First-principles data

r2SCAN+rVV10 run on Ir(111), with a quarter layer of O in fcc hollows (2×2), C atom (bonded to 3 H and N; one of 8 alike) of intact adsorbed Sn(NMe2)4, coverage 0.98 per nm² (remark: partly dissociated, with a bond stretched by over 18%) finished: bond length C-H = 1.09 Å, bond length C-N = 1.47 Å, height above the adsorbate-free surface's top heavy atom = 1.7 Å
rev-vdW-DF2 on r2SCAN+rVV10 geometries run on amorphous organosilicate dielectric (SiCOH) averaging 0.33 methyl groups per silicon atom (simulated as Si30C10O55H30), one Cl2 molecule, at one cell's bottleneck, centred 0.96 Å from the nearest atom of the undisturbed glass, closest contact Cl to H 2.58 Å (remark: not checked against measurements; the glass is a bond-switching model; a lower path may be missing) finished: barrier to permeation (highest point of the easiest path through the glass, relative to the free gas) = 0.47 eV, barrier to diffusion (highest point of the easiest path through the glass, relative to the lowest site) = 1.05 eV
optB88-vdW//r2SCAN+rVV10 run on amorphous SiO2 with 4.1 OH per nm², reaction O-H* + MoF6 → O-MoF5* + HF at a full inhibitor layer of ethanol (bound by EtOH + OH* → C2H5O* + H2O; 3.4 per nm²), 1.45 nm² cell (remark: not checked against measurements; one patch of a glass that a learned potential made; the slab has a lower form) finished: transition-state energy (relative to the separated reactants) = 1.10 eV, activation barrier (from the adsorbed state) = 1.61 eV, reaction energy (from the separated reactants to the adsorbed products) = 0.11 eV, reaction energy (from the separated reactants to the separated products) = 0.45 eV
r2SCAN-D4//rev-vdW-DF2 run on sublimation Zn2(C6H19N4Si)2(Et)2(s) → Zn2(C6H19N4Si)2(Et)2(g) (C6H19N4Si has SMILES CN(C)[Si]([NH-])(N(C)C)N(C)C), molecular crystal, space group P21/c, 2 formula units per primitive cell (remark: the same calculation in rev-vdW-DF2 missed its lab check on differences between like compounds) finished: static sublimation energy (no vibrations) = 148.5 kJ/mol, sublimation enthalpy at 298 K (estimated as the static energy minus 2RT) = 143.6 kJ/mol, D4 dispersion part of the static sublimation energy = 98.7 kJ/mol
scalar-relativistic ωB97M-V run on Rh + Lu system (two neutral atoms in free space), lowest electronic state found, relative to the separate atoms (remark: not checked against measurements) finished: interaction energy (1.4 Å apart) = 24.99 eV, interaction energy (1.5 Å apart) = 13.04 eV, interaction energy (1.6 Å apart) = 5.652 eV, interaction energy (1.8 Å apart) = -1.525 eV, interaction energy (2 Å apart) = -3.838 eV
PBE0-D3(BJ)/SMD//B3LYP-D4 run on HF-induced In–O bond scission in In(OH)2(H2O)-OSi(OH)3 (a cluster representing indium silicate) in water, 3 further explicit waters, etchant at 1 mol/L, a path on which the metal first binds the new group (remark: this method missed its lab check; the metal has fewer neighbors than in many solids, so may react far more easily than its film; the metal may hold too few waters; ωB97M-V's barriers on metals are below measured ones; forms with a further bridge, which can be much lower, were left out) finished: Gibbs energy barrier at 25 °C (largest rise from the reactants or any minimum reached first) = 28.0 kJ/mol, log10 of the Eyring rate per bond in s⁻¹ (25 °C, 1 mol/L of etchant) = 7.9
PBE0-D3(BJ)//ωB97X-D3(BJ) run on reaction WO2(OH)2(g) + e⁻ → WO(OH)2(g) + O⁻(g) (remark: not checked against measurements) finished: thermochemical threshold energy at 0 K = 5.64 eV
ωB97M-V/SMD//B3LYP-D4 with 12 explicit outer waters run on reaction [AlF2(H2O)4]⁺(aq) ⇌ [AlF2(OH)(H2O)3](aq) + H⁺(aq) (remark: this method missed its lab check; the method's mean absolute error on like measurements is 1.6 log units) finished: pKa at 25 °C = 6.1, standard Gibbs energy of reaction at 25 °C = 34.9 kJ/mol
r2SCAN run on InGaZnO4 quenched into the amorphous state at 270 K ps⁻¹, O atom (bonded to 1 In and 2 Ga; 3.10 Å from the defect) at an O vacancy (charge +2; the missing O was bonded to 1 In and 2 Ga; nearest metals Ga at 1.6 Å, Ga at 2.1 Å, In at 2.3 Å, In at 3.3 Å and Zn at 3.6 Å) (remark: not checked against measurements; a learned potential made the glass; includes a lasting rearrangement of the glass; without the cell's charged background, about 0.2 eV higher per unit of positive charge; with the core hole its sign may differ) finished: initial-state O 1s binding-energy shift (relative to its element's mean in the defect-free film) = 0.45 eV, initial-state O 1s binding-energy shift (relative to the same atom without the defect) = 0.12 eV
r2SCAN run on cadmium telluride CdTe (space group F-43m), (111) coherent twin boundary, a rotation twin, under 3% tensile strain along the plane's normal, counting the work against that constant stress (remark: not checked against measurements) finished: fault energy = 3.2 mJ/m²
RPBE//rev-vdW-DF2 run on Mo(CO)6 adsorbate on Mo(321) (remark: the same calculation in rev-vdW-DF2 missed its lab check; some starts fell apart, so it may be short-lived) finished: adsorption energy (negative if bound) = -2.40 eV, formation energy (against Mo(s), CH4(g), H2O(g) and H2(g)) = 9.36 eV
r2SCAN-D4//ωB97X-D3(BJ) run on the gas-phase dissociative electron attachment e⁻ + AsH2(OMe) → AsH(OMe) + H⁻ (remark: not checked against measurements) finished: thermochemical threshold energy at 0 K = 2.20 eV
optB88-vdW//r2SCAN+rVV10 run on bare W(110), reaction C7H5O* + H2 → benzaldehyde + H* at a full inhibitor layer of benzaldehyde (bound by benzaldehyde → C7H5O* + ½ H2; 2.0 per nm²), 1.48 nm² cell (remark: r2SCAN+rVV10 missed its lab check on layers' densities and losses) finished: reaction energy (from the separated reactants to the adsorbed products) = -0.79 eV, reaction energy (from the separated reactants to the separated products) = 3.14 eV, desorption energy of the gaseous product = 3.94 eV
one-shot HSE06 on r2SCAN+rVV10 orbitals and geometries run on a free-standing (111) film of 5 cation layers cut from monoclinic (P21/c) HfO2, with 2 H2O taken up on each face per 49 Å² cell (remark: not checked against measurements) finished: energy relative to the bulk monoclinic (P21/c) phase and free H2O at 0 K = 112.9 meV per cation
HSE06-D3//r2SCAN+rVV10 run on O3 on bare C-type (bixbyite) In2O3(111), coverage 0.56 per nm², reacted: split into O2 (on In) and O (on In and O), 1 O-O bond opened (remark: other products may be lower) finished: reactive adsorption energy from the gas (negative if exothermic) = -1.41 eV
PBE0-D3(BJ)//ωB97X-D3(BJ) run on gas-phase reaction Hf(CH3)2Cp2 + SiH(OSiH3)3 → Hf(Si(OSiH3)3)(CH3)2Cp + CpH, second reactant: a molecular model of a hydride; surface modeled: silica (remark: not checked against measurements) finished: reaction enthalpy at 298 K = 197.1 kJ/mol